Simulation summary

With r2SCAN, we obtain for the (100) surface of BaMgSnAs2 (space group Cmc21) (4.5 Å film) an electron affinity (EA) of 1.9 eV. With rev-vdW-DF2, we obtain for SnSeTe(0 1 0) (space group Pnma) (8.0 Å film) an electron affinity (EA) of 4.6 eV. With r2SCAN, we obtain for a Ga_Ge center in Ti2GeN (space group R-3m) (1 in 7) a near-Fermi-level density of states (DOS, window half-width ≈ 0.4 eV) of 0.619 states/eV per atom. With r2SCAN, we obtain for a La_Sr center in BaSrMnO4 (space group I4mm) (1 in 4) a net spin magnetization integrated over the cell of 1 Bohr magnetons and a highest spin magnetic moment among all atomic sites of 3.034 Bohr magnetons.